a Ga vacancy near the interface of pseudomorphic Al0.5Ga0.5N on GaN(0001), 1.0 Å into the Al0.5Ga0.5N from interface 2, the N face, (000-1), of GaN against Al0.5Ga0.5N, at a site bonded to 4 N | hybrid DFT (HSE06) (remark: one site in one model; this method missed its lab check) | effective electron correlation energy, U_eff, of the defect in charge state -1: 0.44 eV | effective electron correlation energy, U_eff, of the defect in charge state -2: 0.35 eV
Langmuir–Hinshelwood step NbBr5* + Si* → NbBr4* + SiBr* on Si-precovered (13.7 Si per nm²), Si-terminated NbSi2(10-12), 1.53 nm² cell | harmonic transition-state theory on optB88-vdW//rev-vdW-DF2 (remark: the same calculation in rev-vdW-DF2 missed its lab check on clean surfaces' barriers; the surface itself rearranges; the layer has a lower arrangement that the search missed; may be too fast, as any rise to the separated fragments isn't counted) | log10 of the site-normalized forward rate constant in s⁻¹ at unit coverages, 200 °C: 6.5 | log10 of the site-normalized forward rate constant in s⁻¹ at unit coverages, 300 °C: 7.7 | log10 of the site-normalized forward rate constant in s⁻¹ at unit coverages, 400 °C: 8.5
a-InGaZnO (In:Ga:Zn = 3:2:1), 11 non-hydroxyl O atoms (those within 4 Å of the defect) at interstitial H (charge -1; as a hydroxyl; nearest metals Ga at 2.3 Å, In at 2.3 Å, In at 2.6 Å, In at 2.9 Å and Ga at 2.9 Å) | DFT (r2SCAN) (remark: not checked against measurements; a learned potential made the glass; it may ionize in a larger cell; metals trap two of the electrons, and in HSE06 such forms are almost never as stable as charge +1; without the cell's charged background, about 0.2 eV higher per unit of positive charge) | average initial-state O 1s BE shift vs. the same atoms in the defect-free cell: -0.07 eV
RuCp2 adsorbed on α-quartz SiO2(0001) with 9.7 F per nm², coverage 0.70 per nm², intact | HSE06-D3//r2SCAN+rVV10 (remark: not checked against measurements) | adsorption energy (negative if bound): -0.38 eV
bare Rh(111) surface, band of the wag of CH2 bonded to C and Rh (mixed with the rock of CH3 bonded to C; one mode per cell) at the reacting site after the step ZnEt2 → ZnEt* + Et*, 1.0 nm² cell | r2SCAN+rVV10 (remark: such values missed their lab check in r2SCAN+rVV10; the product may have lower forms) | harmonic wavenumber: 1113 cm^-1 | harmonic frequency with H replaced by D: 908 cm^-1
H-covered Si(001)-2×1, reaction GeH3(g) + H* → GeH4(g) (abstraction by a radical) at a surface Ge atom next to Ge, 2.36 nm² cell | HSE06-D3(BJ)//r2SCAN+rVV10 (remark: r2SCAN+rVV10 missed its lab check on barriers; no saddle was found) | effective barrier with desorption included (largest climb from any state to a later one along the reaction path): 0.31 eV
reaction Ni(CH2CHCH2)(Cp)* → Ni(cyclo[CCHCHCHCH])(CH2CHCH2)* + H* on Ni/Si-terminated NiSi(111) precovered with 2.6 N(CH3)2 per nm², 1.16 nm² cell | harmonic transition-state theory on rev-vdW-DF2 (remark: this method missed its lab check on clean surfaces' barriers; the layer rearranges into a higher form than its reference, and a lower one may exist; the barrier may be too high, as the path starts above the reactants' lowest state; may be too fast, as any rise to the separated fragments isn't counted) | log10 of the rate constant of the forward reaction in s⁻¹ at 200 °C: 2.0 | log10 of the rate constant of the forward reaction in s⁻¹ at 300 °C: 3.8 | log10 of the rate constant of the forward reaction in s⁻¹ at 400 °C: 5.1
4H-SiC (P63mc), defect pair of silicon-site titanium and the fluorine interstitial (Ti_Si–F_i), 4H polytype, charge +1, nearly C3v symmetry | DFT (r2SCAN) | bond length r(F–C) in the defect centre: 1.435 Å | total spin magnetic moment: 0 μ_B
beta-Si3N4, defect pair of silicon-site carbon and silicon-site germanium (C_Si–Ge_Si), charge -1, spin 1/2, about C1 symmetry, nucleus: Si with 4 N at 1.72 to 1.74 Å, 2.49 Å from the atom with the most spin | hybrid DFT (HSE06) (remark: the isotropic part lacks core polarization) | ²⁹Si Fermi contact term: -60.2 MHz | axial spin-dipolar term b of the ²⁹Si A-tensor (A∥ = a_iso + 2b): -3.38 MHz
amorphous Ga-Zn mixed oxide with a molar Ga-to-Zn ratio of 1:1, Zn atom (with a share of the trapped electrons; neighbours O at 1.96, 2.01 and 2.21 Å; nearest metal Ga at 2.38 Å; 1.82 Å from the defect) at an O vacancy with one H 4.0 Å away (charge -1; as H on metal; the missing O was bonded to 2 Ga and 2 Zn; the metals nearest to the vacant site are Ga at 1.3 Å, Zn at 1.8 Å, Zn at 2.1 Å, Zn at 3.2 Å and Zn at 3.4 Å) | DFT (r2SCAN) (remark: a learned potential made the glass; metals trap two of the electrons) | s-electron gain inside the atomic sphere vs. the same atom with no defect: 0.09
bare Ru(0001) surface, band of the umbrella of CH3 bonded to Al and Ru (one mode per cell) at the reacting site after the step AlMe3 → AlMe2* + Me*, 1.0 nm² cell | r2SCAN+rVV10 (remark: such values missed their lab check in r2SCAN+rVV10; the product may have lower forms) | harmonic wavenumber: 1203 cm^-1 | harmonic frequency with H replaced by D: 905 cm^-1
GaAs(111)B-2×2 free of foreign adsorbates, reaction PH2C(CH3)3(g) → PHC(CH3)3* + H* (dissociative adsorption) at two atoms of one trimer (bare As and bare As), 1.66 nm² cell | transition-state theory on r2SCAN+rVV10 (remark: this method missed its lab check on barriers) | log k (base 10, s⁻¹) referenced to the adsorbed state, T = 400 °C: -3.4 | log k (base 10, s⁻¹) referenced to the adsorbed state, T = 550 °C: -0.4 | log k (base 10, s⁻¹) referenced to the adsorbed state, T = 700 °C: 1.7
Si (Fd-3m), Ag on Si's site at the 90° Shockley partial, Burgers vector 1/6⟨112⟩, line along ⟨110⟩, glide plane (111), core structure: glide set, with the double-period reconstruction, one defect per 15.4 Å of line | HSE06 on r2SCAN geometries (remark: not checked against measurements) | charge transition level ε(-1/-2) in the bulk, relative to the VBM: 1.13 eV
the reaction Ni(tmeda)Cl* → NiCl* + tmeda* on Al-terminated NiAl(100), tmeda: tetramethylethylenediamine | rev-vdW-DF2 (remark: this method missed its lab check; no saddle was found on the path) | maximum energy along the proposed reaction path, relative to the adsorbed reactant: 0.51 eV
bare, unpassivated (10-10) GaN, surface N atom (bonded to H and 3 Ga; level with the adsorbate-free surface's top heavy atom) beside reacted iPrOH (split into C3H7O (on Ga) and H (on N)), coverage 1.01 per nm² | PBEsol ΔSCF on r2SCAN+rVV10 geometries (remark: its lab check passed, but had no case like this; other products may be lower) | binding energy Eb of the nitrogen 1s level with respect to the vacuum level of the surface without adsorbates (calibrated to one measured line): 402.75 eV | ΔEB(N 1s) relative to the substrate line: 0.67 eV
ordered Ga0.5Al0.5Sb (P-4m2), gallium-site copper (Cu_Ga), an ordered alloy | DD-RSH-CAM | minimum Cu–Sb interatomic distance in charge state -1: 2.55 Å | off-centre displacement of the Cu atom at charge -1: 0.01 Å | minimum Cu–Sb interatomic distance in charge state -2: 2.55 Å | off-centre displacement of the Cu atom at charge -2: 0.01 Å
molybdenum interstitial in amorphous GeS2, charge 0, mean over cells | r2SCAN+rVV10 on r2SCAN geometries (remark: not checked against measurements; a learned potential made the glass; a saddle is unconfirmed; the guest binds to a flaw of the glass in some cells; a lower path may be missing) | energy barrier to migrate 10 Å from the most stable site: 2.55 eV
Ni2Al3 (P-3m1), N at a vacancy trap on the Ni sublattice | DFT (r2SCAN) (remark: not checked against measurements; the lowest interstitial has a host atom off its site, which may take a high barrier to reach; in the undisturbed crystal it would dissolve less, bind to vacancies more strongly and perhaps move faster) | log₁₀(N_vac/N_host) for a trapped N fraction of 0.5 at T = 100 °C: -16.4 | log₁₀(N_vac/N_host) for a trapped N fraction of 0.5 at T = 400 °C: -8.8 | log₁₀(N_vac/N_host) for a trapped N fraction of 0.5 at T = 800 °C: -5.3
Al(CH3)3/CoAl(110) adsorption system (Al/Co-terminated, 3.3 PF3/nm² preadsorbed), 0.91 nm² cell | rev-vdW-DF2 (remark: it may split as it lands) | minimum adsorbate–surface Al–Co distance: 2.37 Å | minimum Al-Al bond length between adsorbate and surface: 2.64 Å | minimum adsorbate–surface C–Co distance: 2.12 Å | longest Al-C bond length in the adsorbate: 2.19 Å
F-terminated bixbyite Y2O3(111) (3.1 F nm⁻²), reaction Y* + F* + Si(CH3)3(OCH3)(g) → Y(OCH3)* + SiF(CH3)3(g) at a top Y atom (originally bonded to 3 O and 3 F), 1.94 nm² cell | rev-vdW-DF2//r2SCAN+rVV10 (remark: not checked against measurements) | reaction energy of ligand uptake: 0.00 eV
vapor-phase ligand metathesis of ZrH3F with SiH4 giving ZrH4 and SiH3F | ωB97M-V//ωB97X-D3(BJ) (remark: not checked against measurements) | reaction enthalpy ΔHr (298 K): 125.9 kJ mol⁻¹ | reaction Gibbs free energy (T = 100 °C, p = 1 bar): 126.0 kJ mol⁻¹ | reaction Gibbs free energy (T = 200 °C, p = 1 bar): 126.0 kJ mol⁻¹ | reaction Gibbs free energy (T = 300 °C, p = 1 bar): 126.1 kJ mol⁻¹ | reaction Gibbs free energy (T = 400 °C, p = 1 bar): 126.1 kJ mol⁻¹
polar Pca2₁ Hf0.5Zr0.5O2 containing Ba on 3.12% of cation sites together with compensating O-site vacancies on 1.56% of O sites, (001) film at 0% biaxial strain, one quasi-random Zr16Hf15BaO63 cell, uniform polarization reversal with the polar and spacer layers swapping roles | r2SCAN+rVV10 (remark: this method missed its lab check; real films switch at far lower fields) | ideal coercive field from the steepest point of the switching energy profile, forward: 12.2 MV/cm | Ec,int from the path's maximum slope, backward direction: 10.1 MV/cm
N_O with added H near the a-Al2O3/a-InGaZnO4 interface, 2.7 Å into the amorphous InGaZnO4 from interface 2 | hybrid DFT (HSE06) (remark: one site in one model; includes a wider rearrangement of the stack; the passivant doesn't stay bonded at the defect; an unsure charge correction; its depth differs with its charge; not checked against measurements) | hydrogen binding energy (positive when bound, relative to the free atom) for a charge-conserving reaction at q = +2: 3.61 eV
MgZnO2 (Pmc21) with Cl on 3.12% of the O sites (1.3×10²¹ cm⁻³), ordered alloy, periodic array of neutral dopants, site beside 2 Mg and 2 Zn, at the undoped r2SCAN lattice, site symmetry m, no spin-orbit coupling | LAK on r2SCAN geometries (remark: the same calculation in HSE06 missed its lab check; another form is close in energy, and other methods may prefer it) | a-axis optical effective mass of the pure host with the Fermi level rigidly shifted to give the same electron density: 0.496 mₑ | b-axis optical mass m*_opt (undoped host, rigid bands, same electron concentration): 0.514 mₑ | m*_opt ∥ c (undoped host, rigid bands, same n): 0.505 mₑ